First-principles data

DFT-r2SCAN run on SnGa2Pt9 (space group #164) (remark: doubtful: it includes the strain energy of another functional's geometry) finished: ΔE_f = -0.44 eV atom⁻¹
MACE-MPA-0+D3(BJ) (machine-learned potential) run on Mo2SSe3 (space group #156), neutral selenium vacancy (site 3 of 3), 24-atom cell, from the pure elements finished: ΔE_f = 2.79 eV
DFT-PBE run on NiMnCs2I6 (space group #164), neutral iodine vacancy, 30-atom cell finished: average outward displacement of the defect's nearest neighbors = 0.374 Å, maximum displacement of a host atom from its unrelaxed position = 0.503 Å
HSE06@PBE run on ZrHf3SSe7 (space group #8) finished: calculated E_g (direct) = 1.051 eV
r²SCAN+rVV10 run on NiTh (space group #62), copper substitutional on nickel (site 2 of 2), 1 in 16 finished: DOS within ~0.4 eV of E_F = 0.867 states/eV per atom
PBE+D3(BJ) run on AlGa2Li3S3O3 (space group #1) (remark: doubtful: it includes the strain energy of another functional's geometry) finished: E_mix (ref. Li3Ga2AlO6 and Li3Ga2AlS6, both C2/m) = 87.32 meV/atom
DFT-PBE run on Zn2GeO4(110) slab (space group #122), 5.0 Å film finished: valence band maximum below the vacuum level = 7.88 eV
DFT-PBEsol run on Au(111) slab (space group #225), 18.8 Å film finished: work function φ = 5.27 eV; vs observed: work function = 5.3 eV (single crystal, (111) face)
DFT (LDA) run on SnGe3Se2Te2(010) slab (space group #8), 10.3 Å film finished: calculated E_g = 0.54 eV
RPBE+D3 run on InGa3P4 (space group R3m), neutral Ga-on-P antisite (site 3 of 4), 32-atom cell, from the pure elements (remark: doubtful: it includes the strain energy of another functional's geometry) finished: ΔE_f = 2.37 eV
vdW-DF-cx run on VW2N3 (space group Amm2), neutral W vacancy (site 1 of 2), 30-atom cell, from the pure elements (remark: doubtful: it includes the strain energy of another functional's geometry) finished: ΔE_f = -1.84 eV
PET-OMat-S+D3(BJ) (machine-learned potential) run on In2Ga2SSe3 (space group Cm), sheet, 2 layers finished: energy of cleavage = 0.31 J m⁻²